DFT results

Task: estimate the r2SCAN meta-GGA result for Ca2CuAg (P21/m).
Answer: resistivity times mean free path along worst axis 18.6 ×10⁻¹⁶ Ω m²

Q: What does r2SCAN meta-GGA give for Zr8C3ON4 (R-3m)?
A: The states at the Fermi level per eV per atom of its element (Zr 4d) is 0.42, the states at the Fermi level per eV per atom of its element (C 2p) is 0.096, the states at the Fermi level per eV per atom of its element (O 2p) is 0.082 and the states at the Fermi level per eV per atom of its element (N 2p) is 0.099.

Q: What does r2SCAN meta-GGA give for Hf2TiIn (I4/mmm)?
A: The plasma frequency is 2.59 eV, the rms Fermi velocity is 2.90 ×10⁵ m/s, the resistivity times mean free path is 22.9 ×10⁻¹⁶ Ω m², the lowest plasma frequency is 1.56 eV, the highest plasma frequency is 2.97 eV and the resistivity times mean free path along best axis is 17.9 ×10⁻¹⁶ Ω m².

Q: What does r2SCAN meta-GGA give for Cu4HgF12 (Immm)?
A: The nearest neighbours (Cu–F) is 1.88 Å and the nearest neighbours (Hg–F) is 2.33 Å.

Task: estimate the r2SCAN meta-GGA result for Li2LaCeS4 (P2/m).
Answer: electron mass (normal to the bc plane) 0.74 m_e, electron mass (along b) 0.97 m_e and electron mass (along c) 1.0 m_e

Q: What does r2SCAN meta-GGA give for Ca3Ag4 (R-3)?
A: The nearest neighbours (Ag–Ag) is 2.95 Å and the nearest neighbours (Ca–Ag) is 2.97 Å.

Task: estimate the r2SCAN meta-GGA result for NaLi2NpO4 (Cm).
Answer: electron mass (along b) 2.0 m_e and electron mass (at 2° from c) 14 m_e

Q: What does r2SCAN meta-GGA give for Ti2ZnSn (I4/mmm)?
A: The interband ε2 (3 eV) is 12 and the interband ε2 (5 eV) is 16.

Task: estimate the r2SCAN meta-GGA result for Li4ZrRuO6 (C2).
Answer: hole mass (along a) 2.5 m_e and hole mass (along b) 26 m_e

Task: estimate the r2SCAN meta-GGA result for SrNiCuIn (R3m).
Answer: interband ε2 (3 eV) 5.9 and interband ε2 (5 eV) 3.6

Q: What does r2SCAN meta-GGA give for Ca3Pd2Zn7 (R-3m)?
A: The colour CIELAB (L*) is 88, the colour CIELAB (a*) is -1, the colour CIELAB (b*) is 10 and the colour CIELAB (C*) is 10.

Task: estimate the r2SCAN meta-GGA result for YPdSn3 (Cmmm).
Answer: unscreened plasma energy of free electrons 3.92 eV, least unscreened plasma energy over polarisations 2.08 eV, lowest plasmon 12.94 eV, sunlight absorbed by an opaque piece 41 %, daylight through a 10 nm film 19 % and width of hyperbolic range 0.00 eV

Q: What does r2SCAN meta-GGA give for SrIn2Ge2 (P-3m1)?
A: The absorption of a small sphere in water (400 to 700 nm) is 7.7 μm²/μm³ and the absorption of a small sphere in water (700 to 1350 nm) is 1.6 μm²/μm³.

Q: What does r2SCAN meta-GGA give for Ti3TaMn (C2/m)?
A: The mean interband ε2 from 800 to 2500 nm is 41.

Task: estimate the r2SCAN meta-GGA result for CaPd5Bi2 (I4/mmm).
Answer: mean Bader basin volume (Ca) 12.4 Å³, mean Bader basin volume (Pd) 19.6 Å³ and mean Bader basin volume (Bi) 21.8 Å³

Q: What does r²SCAN + spin-orbit coupling give for Zn3Al2Te6 (R3)?
A: The r2SCAN gap with the coupling is 1.90 eV.

Q: What does r2SCAN meta-GGA give for Y4PtSn8 (Pmm2)?
A: The nearest neighbours (Pt–Sn) is 2.57 Å, the nearest neighbours (Sn–Sn) is 2.89 Å, the nearest neighbours (Y–Sn) is 3.14 Å and the nearest neighbours (Y–Pt) is 3.33 Å.

Q: What does r2SCAN meta-GGA give for HfRh2Ir (P4/mmm)?
A: The width of hyperbolic range is 0.00 eV and the mean interband ε2 from 800 to 2500 nm is 39.

Q: What does r2SCAN meta-GGA give for Mg4NiGa (I4/mcm)?
A: The formation energy is -0.10 eV/atom.

Q: What does HSE06 hybrid DFT give for C8H5NOS2 (Pna21)?
A: The calculated least direct gap is 3.67 eV and the calculated band gap with spin-orbit coupling is 3.65 eV.

Q: What does r2SCAN meta-GGA give for Ca8Ru3N8 (C2/m)?
A: The mean Bader charge (Ca) is 1.45 e, the mean Bader charge (Ru) is 0.28 e and the mean Bader charge (N) is -1.55 e.

Task: estimate the r²SCAN+U result for Hg2Ni2SF6 (Fd-3m).
Answer: nearest neighbours (Ni–F) 2.04 Å and nearest neighbours (Hg–S) 2.32 Å

Q: What does r2SCAN meta-GGA give for Pd2GaAl8 (C2/m) (remark: metallic, and in good metals electrons carry most of the heat)?
A: The bulk over shear modulus is 1.89, the longitudinal sound speed is 6.18 km/s, the transverse sound speed is 3.44 km/s, the mean sound speed is 3.83 km/s, the Debye temperature is 453 K and the minimum lattice thermal conductivity is 1.1 W/(m K).

Q: What does r²SCAN+rVV10 shifted to the HSE06 gap give for rhombohedral Sb2Se3 (R-3m)?
A: The calculated onset above band gap is 0.39 eV, the onset of direct absorption at 10 per μm is 1.25 eV, the direct absorption at 589 nm is 66 per μm and the efficiency of an ideal solar cell 0.5 μm thick by direct absorption is 5.3 %.